PET-MAD-S 1.6 (machine-learned potential) run on Si5C3Ge2 (space group P3m1, trigonal), neutral carbon monovacancy (site 2 of 3), 30-atom cell, μ_i = μ_i(pure element) finished: defect formation energy = -0.78 eV
DFT (PBE) run on ordered Sn0.5Si0.5O2 (space group Cmmm, orthorhombic), (010)-oriented surface, t_film = 12.9 Å finished: electron affinity = 5.66 eV